Calculated properties

1. tetragonal Ba4Ca2HfO8 in I4/mmm: r2SCAN (remark: doubtful: the cell and its end members may not have kept one structure) Ba6HfO8–Ca6HfO8 mixing energy (Fm-3m endmembers as reference) 122.2 meV atom⁻¹
2. tetragonal Ba2Ca4HfO8 in I4/mmm: r2SCAN+rVV10 (remark: doubtful: the cell and its end members may not have kept one structure) Ba6HfO8–Ca6HfO8 mixing energy (Fm-3m endmembers as reference) 154.0 meV atom⁻¹